Calculated properties

crystal & case & method & remark & isotropic C-13 hyperfine coupling of the atom with the most spin (charge state 0) [MHz] \\
\hline
C on Si's site with added H near the interface of SiO2 on 4H-SiC(11-20) & 0.9 Å into the 4H-SiC from interface 1 & HSE06 & one site in one model; its depth differs with its charge; this method missed its lab check & 100.7 \\